When the band of the Si-H stretch of SiH bonded to three Si (9 modes per cell) on Si(111), with one H on each top Si atom (1.2 nm² cell) is calculated with r2SCAN+rVV10, the average length of the bonds undergoing the stretching vibration is 1.496 angstrom and the Cartesian harmonic force constant k coupling the two atoms along their bond is 15.8 eV/Å².
We ran PBEsol on the band of the symmetric C-H stretch of CH3 bonded to Ga (2 modes per cell) at the reacting site after the step O-H* + GaMe3 → O-GaMe2* + CH4 on α-cristobalite SiO2(101) with 4.9 single silanols per nm² (1.6 nm² cell) (remark: the product may have lower forms) and found that its average length of the bonds undergoing the stretching vibration is 1.102 angstrom.